First-principles data

compound  symmetry  system  theory  result
MnP-type CoAs  -  (011) surface  learned potential, on a structure that it relaxed and DFT didn't  ΔE_H* (MLFF energy and relaxation, not DFT-relaxed) 0.03 eV; E_ads of HCOO (MLIP energy and geometry, no DFT relaxation) -0.43 eV; MLIP adsorption energy of H relative to that of HCOO (MLIP-relaxed structure, no DFT relaxation) 0.46 eV
Pd4InAl3  P21  (100) surface  learned potential, on a structure that it relaxed and DFT didn't  ΔE_H* (MLFF energy and relaxation, not DFT-relaxed) 0.22 eV; E_ads of CO (MLIP energy and geometry, no DFT relaxation) -0.75 eV; MLIP adsorption energy of H relative to that of CO (MLIP-relaxed structure, no DFT relaxation) 0.97 eV
tetragonal Hf2CN  P4/mmm  (110) surface  learned potential, on a structure that it relaxed and DFT didn't  ΔE_H* (MLFF energy and relaxation, not DFT-relaxed) 0.24 eV
monoclinic Sn2Ni2Er  P21/m  (100) surface  learned potential, on a structure that it relaxed and DFT didn't  ΔE_H* (MLFF energy and relaxation, not DFT-relaxed) -0.69 eV; E_ads of CH3 (MLIP energy and geometry, no DFT relaxation) 0.19 eV; MLIP adsorption energy of H relative to that of CH3 (MLIP-relaxed structure, no DFT relaxation) -0.87 eV
tetragonal CuTmAs2  I4/mmm  (114) surface  learned potential, on a structure that it relaxed and DFT didn't  ΔE_H* (MLFF energy and relaxation, not DFT-relaxed) -0.28 eV; E_ads of CH3 (MLIP energy and geometry, no DFT relaxation) 0.71 eV; MLIP adsorption energy of H relative to that of CH3 (MLIP-relaxed structure, no DFT relaxation) -0.99 eV
rhombohedral ZnNi4Sb2  R3m  (11-20) surface  learned potential, on a structure that it relaxed and DFT didn't  ΔE_H* (MLFF energy and relaxation, not DFT-relaxed) -0.55 eV
trigonal Ga2Hf2C  P-3m1  (0001) surface  learned potential, on a structure that it relaxed and DFT didn't  ΔE_H* (MLFF energy and relaxation, not DFT-relaxed) -0.19 eV
TiW2Cu  P4/nmm  (001) surface  learned potential, on a structure that it relaxed and DFT didn't  ΔE_H* (MLFF energy and relaxation, not DFT-relaxed) -0.57 eV; E_ads of CH3 (MLIP energy and geometry, no DFT relaxation) 0.13 eV; MLIP adsorption energy of H relative to that of CH3 (MLIP-relaxed structure, no DFT relaxation) -0.69 eV